Calculated properties

When tetragonal Ba₄SnS₅ in I4 is calculated with r2SCAN+rVV10, the density is 4.39 g/cm³, the energy above competing phases is 40 meV/atom and the cohesive energy is 4.80 eV/atom.

We ran r²SCAN on orthorhombic ScPd₆Ga in Cmmm and found that its density is 10.29 g/cm³, its energy above competing phases is 21 meV/atom, its cohesive energy is 4.60 eV/atom and its states at Fermi level is 0.46 per eV per atom.

When rhombohedral V₃MoO₆ in R32 is calculated with r²SCAN, the density is 5.59 g/cm³, the energy above competing phases is 34 meV/atom and the cohesive energy is 6.10 eV/atom.

We ran r²SCAN on trigonal Ag₇Au₂ in P3̄1m and found that its density is 12.24 g/cm³, its energy above competing phases is 14 meV/atom, its cohesive energy is 3.03 eV/atom and its states at Fermi level is 0.26 per eV per atom.

We ran r2SCAN+U on cubic MgMo₂O₄ in Fd3̄m and found that its density is 5.49 g/cm³ and its energy above competing phases is -4 meV/atom.

We ran r²SCAN on BaLa2MgO5 in Immm and found that its density is 6.15 g/cm³, its energy above competing phases is 20 meV/atom and its cohesive energy is 6.18 eV/atom.

We ran r2SCAN+rVV10 on tetragonal ordered MgSn₀.₅Si₀.₅As₂ in I4̄ and found that its density is 4.07 g/cm³, its energy above competing phases is 3 meV/atom and its cohesive energy is 3.42 eV/atom.

When KCu2S3 in Cmcm is calculated with r²SCAN, the density is 3.48 g/cm³, the energy above competing phases is 29 meV/atom, the cohesive energy is 3.48 eV/atom and the states at Fermi level is 0.35 per eV per atom.

We ran r²SCAN on La3SiBr3 in I4132 and found that its density is 4.91 g/cm³, its energy above competing phases is -41 meV/atom, its cohesive energy is 4.65 eV/atom and its states at Fermi level is 0.41 per eV per atom.

Experiment gives VB (Cmcm) a density of 5.6 g/cm³. We ran r²SCAN on CrB-type VB in Cmcm and found that its density is 5.72 g/cm³, its energy above competing phases is -56 meV/atom, its cohesive energy is 6.35 eV/atom and its states at Fermi level is 0.28 per eV per atom.

Experiment gives V2O3 (R-3c) a density of 4.87 g/cm³ (293 K). We ran r2SCAN+U on orthorhombic vanadium sesquioxide (V₂O₃) in Ibca and found that its density is 4.78 g/cm³ and its energy above competing phases is -46 meV/atom.

When monoclinic CuIn₅Te₈ in C2 is calculated with r²SCAN, the density is 5.63 g/cm³, the energy above competing phases is -7 meV/atom and the cohesive energy is 2.87 eV/atom.